1. Si2N2O, Si primary knock-on atom (PKA), sinoite-type lattice with c < b < a, bonded to 3 N, 1 O, 200-atom cell at 0 K, recoil direction about 3° from [-100] and 15° from a bond to a neighbour, its line 0.2 Å off the Si atom 3.1 Å ahead, one trajectory, recoil energy 27.1 eV: r2SCAN molecular dynamics O–Si distance of closest approach in the simulation cell 1.17 Å, Si–Si distance of closest approach in the simulation cell 2.40 Å